First-principles data

TiNF3 adsorbed on the N/Ti termination of TiN(100) by rev-vdW-DF2 (remark: this method missed its lab check) -> E_f (vs. Ti(s), HF(g), NH3(g), H2(g)) -6.63 eV
CCCC adsorbed on the Al/Ir termination of IrAl(110) by optB88-vdW//rev-vdW-DF2 (remark: the same calculation in rev-vdW-DF2 missed its lab check) -> energy of formation from CH4(g) and H2(g) 7.80 eV
O interstitial in amorphous In-Ga-Zn-O (In:Ga:Zn = 1:3:6), at a site where it rests at charge 0 as a peroxide ion, with O bonded to Ga at 1.92 Å, Zn at 2.13 Å, Zn at 2.19 Å, and O bonded to Zn at 2.08 Å, Ga at 2.08 Å, Fermi level at the conduction band minimum, against ½O2 by DD-PBE0 (remark: a learned potential made the glass; not checked against measurements, and a related check on crystals missed; one site in one model; includes a lasting rearrangement of the glass) -> E_form, charge state -2 -2.53 eV
O interstitial in amorphous In-Ga-Zn-O (In:Ga:Zn = 4:1:1), at a site where it rests at charge 0 as a peroxide ion, with O bonded to Ga at 1.89 Å, In at 2.26 Å, and O bonded to Zn at 1.98 Å, In at 2.21 Å, Ga at 2.21 Å, Fermi level at the conduction band minimum, against ½O2 by r2SCAN meta-GGA (remark: a learned potential made the glass; not checked against measurements, and a related check on crystals missed; one site in one model) -> E_form, charge state 0 1.07 eV
N_O in amorphous In-Ga-Zn-O (In:Ga:Zn = 1:4:1), O site with O–Ga bonds of 1.81, 1.93 and 1.94 Å before defect formation, εF at the CBM, μ = ½E(N2) and ½E(O2) by HISS (remark: a learned potential made the glass; not checked against measurements, and a related check on crystals missed; one site in one model) -> E_form, charge state +1 6.34 eV
RhCl(CO) adsorbed on N-precovered Rh(111) with 6.0 N atoms per nm², lateral cell area: 1.01 nm² by optB88-vdW//rev-vdW-DF2 (remark: the same calculation in rev-vdW-DF2 missed its lab check on clean surfaces; the layer has a lower arrangement that the search missed) -> formation energy E_f with respect to solid rhodium and gaseous CH4, H2O, HCl and H2 0.93 eV, ΔΔE_ads vs. clean surface (positive = weaker binding) 0.68 eV
Al(CH3)2Cl2 adsorbed on Al/Sc-terminated Al3Sc(111) by rev-vdW-DF2 (remark: this method missed its lab check; some starts fell apart, so it may be short-lived) -> E_f (vs. Al(s), CH4(g), HCl(g), H2(g)) -2.65 eV
fluorine substituting for oxygen in amorphous indium gallium oxide with In:Ga = 1:5, O site with O–Ga bonds of 1.84, 1.90 and 1.98 Å before defect formation, εF at the CBM, μ = ½E(F2) and ½E(O2) by HSE06 (relaxed in HSE06) (remark: a learned potential made the glass; not checked against measurements; one site in one model) -> E_form, charge state +1 -0.14 eV, E_form, charge state -1 1.08 eV
interstitial Cl in amorphous InGaZnO4 of low density (5.53 g/cm³), at a site where it rests at charge -1 as a chloride ion, with Cl bonded to Zn at 2.28 Å, Zn at 2.63 Å, Fermi level at the conduction band minimum, against ½Cl2 by DD-PBE0 (remark: a learned potential made the glass; not checked against measurements; one site in one model) -> E_form, charge state -1 -1.45 eV
CH3N(CH3)CH2CHN(CH2)CH3 adsorbed on Si-terminated NiSi2(111) by rev-vdW-DF2 (remark: this method missed its lab check) -> formation energy w.r.t. CH4(g) + NH3(g) + H2(g) 5.24 eV
Mo(N(CH3)2)3 adsorbed on Mo(321) by RPBE//rev-vdW-DF2 (remark: the same calculation in rev-vdW-DF2 missed its lab check) -> E_f (vs. Mo(s), CH4(g), NH3(g), H2(g)) 6.52 eV
Ni(EtCp) adsorbed on Ni(111) by rev-vdW-DF2 (remark: this method missed its lab check) -> ΔEf (vs. Ni(s), CH4(g), H2(g)) 6.12 eV
SiH(CH3)2 adsorbed on W(110) by rev-vdW-DF2 (remark: this method missed its lab check) -> formation energy w.r.t. CH4(g) + SiH4(g) + H2(g) -1.35 eV
Hf(HBr)(NH) adsorbed on the Hf/N termination of HfN(100) by optB88-vdW//rev-vdW-DF2 (remark: the same calculation in rev-vdW-DF2 missed its lab check; the program warned about an electronic state; a pose with a barely broken bond is lower; some starts fell apart, so it may be short-lived) -> E_f (vs. Hf(s), HBr(g), NH3(g), H2(g)) -0.81 eV
N_O in amorphous In-Ga-Zn-O (In:Ga:Zn = 3:1:2), O site with O–In bonds of 2.08, 2.09 and 2.12 Å before defect formation, εF at the CBM, μ = ½E(N2) and ½E(O2) by DD-PBE0 (remark: a learned potential made the glass; not checked against measurements, and a related check on crystals missed; a single hole may be bound too weakly; one site in one model) -> E_form, charge state 0 4.51 eV
Cl_O in amorphous In-Ga-Zn-O (In:Ga:Zn = 2:1:2), O site, pre-defect bonds 2.03/2.08 Å to Zn and 2.11/2.25 Å to In, EF = EC, vs. ½Cl2 and ½O2 by HISS (remark: a learned potential made the glass; not checked against measurements; one site in one model; includes a lasting rearrangement of the glass) -> E_form, charge state +1 0.62 eV, E_form, charge state -1 2.03 eV